## epsilon-Ti2N, (100) facet, d_slab = 9.9 Å
PBE results
mean distance to the nearest neighbour: 2.055 Å
distance between the film's outermost nuclei: 8.880 Å
shortest distance between two atoms: 1.978 Å

## Li2ZrMoO6 (R-3), (11-20) facet, d_slab = 5.1 Å
MACE-MPA-0 (machine-learned potential) results
surface energy: 0.37 J/m2

## CsOs2O6 (I41/amd)
SCAN results
remark: doubtful: the average over energy may be far from the value at the Fermi level itself, and can even change the other way
density of states within about 0.4 eV of the Fermi level: 0.588 states/eV per atom

## MoNbAs2 (P-3m1)
PBE results
calculated band gap: 0.00 eV